formula; space group; theory; remark; theoretical energy band gap [eV]
Tm2PdSi3; P6/mmm, no. 191; r2SCAN meta-GGA; 4f levels left out; 0.00